When Ag substituting for Si at the (011) twin boundary in C54 TiSi2 (0.88 solute atoms per nm², with a the shortest axis and c the longest) is calculated with r²SCAN (remark: not checked against measurements), the segregation energy from the same sort of site in bulk TiSi2 (negative if bound) (most stable site) is -0.37 eV.